Computed values

Q: What does PBEsol + spin-orbit coupling give for NiAs-type RhBi?
A: The λ_e-ph is 0.90, the relative contribution of the three lowest phonon branches to λ is 56 %, the superconducting critical temperature T_c is 4.3 K, the superconducting critical temperature T_c (anisotropic calculation) is 4.9 K, the McMillan superconducting critical temperature is 4.7 K and the Allen–Dynes T_c is 4.9 K.
When it is measured, the superconducting temperature is 2.06 K (B8_1).